DFT results

La6PtBr10 (P-1) | r2SCAN+rVV10 | mean net atomic charge of La from Bader analysis: 1.71 e | mean net atomic charge of Pt from Bader analysis: -2.78 e | mean net atomic charge of Br from Bader analysis: -0.75 e
MgMn2(PO4)2 (P1) | r2SCAN+U | mean net atomic charge of Mg from Bader analysis: 1.78 e | mean net atomic charge of Mn from Bader analysis: 1.59 e | mean net atomic charge of P from Bader analysis: 3.87 e | mean net atomic charge of O from Bader analysis: -1.59 e
Mo3Cr5 (Cmmm) | r²SCAN | mean net atomic charge of Mo from Bader analysis: -0.30 e | mean net atomic charge of Cr from Bader analysis: 0.18 e
RuCo2Sr3O9 (P1) | r2SCAN+U | mean net atomic charge of Sr from Bader analysis: 1.64 e | mean net atomic charge of Co from Bader analysis: 1.73 e | mean net atomic charge of Ru from Bader analysis: 2.21 e | mean net atomic charge of O from Bader analysis: -1.18 e
GdSiTe3 (R-3) | r2SCAN+rVV10 | mean net atomic charge of Gd from Bader analysis: 1.74 e | mean net atomic charge of Si from Bader analysis: 0.73 e | mean net atomic charge of Te from Bader analysis: -0.82 e
Ga5ZnMg2 (Pbam) | r²SCAN | mean net atomic charge of Mg from Bader analysis: 1.59 e | mean net atomic charge of Zn from Bader analysis: -0.34 e | mean net atomic charge of Ga from Bader analysis: -0.57 e
Zn3Cu5Y4 (Pm) | r²SCAN | mean net atomic charge of Y from Bader analysis: 1.62 e | mean net atomic charge of Cu from Bader analysis: -0.91 e | mean net atomic charge of Zn from Bader analysis: -0.64 e
CoAg2F5 (Pbam) | r2SCAN+U+rVV10 | mean net atomic charge of Ag from Bader analysis: 1.00 e | mean net atomic charge of Co from Bader analysis: 1.67 e | mean net atomic charge of F from Bader analysis: -0.73 e
K2Ni2Mo3O12 (P21/c) | r2SCAN+U | mean net atomic charge of K from Bader analysis: 0.89 e | mean net atomic charge of Ni from Bader analysis: 1.41 e | mean net atomic charge of Mo from Bader analysis: 2.76 e | mean net atomic charge of O from Bader analysis: -1.07 e
AcBaSbTe (R3m) | r2SCAN+rVV10 | mean net atomic charge of Ba from Bader analysis: 1.36 e | mean net atomic charge of Ac from Bader analysis: 1.83 e | mean net atomic charge of Sb from Bader analysis: -1.79 e | mean net atomic charge of Te from Bader analysis: -1.40 e
C9H16N2O3 (P-1) | r2SCAN+rVV10 | mean net atomic charge of C from Bader analysis: 0.55 e | mean net atomic charge of H from Bader analysis: 0.08 e | mean net atomic charge of O from Bader analysis: -1.22 e | mean net atomic charge of N from Bader analysis: -1.29 e
ScSi2 (Cmcm) | r²SCAN | mean net atomic charge of Sc from Bader analysis: 1.48 e | mean net atomic charge of Si from Bader analysis: -0.74 e